Computed values

Task: estimate the r2SCAN meta-GGA result for SiO<sub>2</sub> in No. 40.
Answer: energy above the convex hull 7 meV per atom, atomization energy per atom 6.46 eV/atom and density ρ 2.20 g/cm3
As measured, SiO2 (amorphous) has a density of 2.27 g/cm³ (300 K). As measured, SiO2 (phase not stated) has a cohesive energy of 445.8 kcal/mol (crystalline).